{"compound": "monoclinic hafnium(IV) oxide", "system": "In_Hf, net spin 2 μB at charge +1 and 1 μB at charge 0", "method": "HSE", "remark": "the same atoms are lower as another defect; such values missed their lab check", "effective phonon energy (charge +1, along the +1/0 configuration coordinate) [meV]": 25, "relaxation energy (charge 0, from the geometry of charge +1) [eV]": 1.18, "Huang Rhys factor (charge 0, from the geometry of charge +1)": 35, "effective phonon energy (charge 0, along the +1/0 configuration coordinate) [meV]": 28, "emission width at 0 K (electron capture at charge +1) [eV]": 0.50}
{"compound": "indium gallium zinc oxide (InGaZnO4)", "space_group": "P2/m, No. 10", "system": "V_Zn–H_i, with its cations ordered, net spin 1 μB at charge 0 and 0 μB at charge -1", "method": "HSE", "remark": "one charge is never the lowest (negative U); such values missed their lab check", "effective phonon energy (charge 0, along the 0/-1 configuration coordinate) [meV]": 22, "relaxation energy (charge -1, from the geometry of charge 0) [eV]": 1.50, "Huang Rhys factor (charge -1, from the geometry of charge 0)": 44, "effective phonon energy (charge -1, along the 0/-1 configuration coordinate) [meV]": 31, "emission width at 0 K (electron capture at charge 0) [eV]": 0.45}
{"compound": "hexagonal lanthanum sesquioxide", "space_group": "P-3m1, No. 164", "system": "Zn_La, net spin 2 μB at charge +1 and 1 μB at charge 0", "method": "DD-r2SCAN", "remark": "the same atoms are lower as another defect; such values missed their lab check", "effective phonon energy (charge +1, along the +1/0 configuration coordinate) [meV]": 22, "relaxation energy (charge 0, from the geometry of charge +1) [eV]": 1.18, "Huang Rhys factor (charge 0, from the geometry of charge +1)": 40, "effective phonon energy (charge 0, along the +1/0 configuration coordinate) [meV]": 25, "emission width at 0 K (electron capture at charge +1) [eV]": 0.47}
{"compound": "indium monophosphide (InP)", "system": "Li_In, net spin 0 μB at charge 0 and 1 μB at charge -1", "method": "DD-r2SCAN", "remark": "one vibration describes it poorly; one charge would lose its carrier to a band; such values missed their lab check", "effective phonon energy (charge 0, along the 0/-1 configuration coordinate) [meV]": 32, "effective phonon energy (charge -1, along the 0/-1 configuration coordinate) [meV]": 23}